First-principles data

zinc-blende CdS [F-43m], temperature: 300, grain: 50
functional: r²SCAN
maximum directional lattice thermal conductivity at 300 K from the Boltzmann transport equation with r2SCAN: 14.92 W/(m K)
average lattice thermal conductivity κL at 300 K without isotope scattering (Boltzmann transport equation, r2SCAN): 15.73 W/(m K)
four-phonon contribution to the total scattering rate of heat-carrying phonons at 300 K (BTE, r2SCAN): 33.5 %
phonon MFP at 50% of cumulative κL at 300 K from the Boltzmann transport equation with r2SCAN: 155.2 nm
lattice thermal conductivity κa at 300 K from r2SCAN BTE calculations: 14.92 W/(m K)
lattice thermal conductivity along the b axis at 300 K (BTE, r2SCAN): 14.92 W/(m K)
experimental value: CdS (greenockite, P63mc): thermal conductivity 14 W/(m K) (in the basal plane)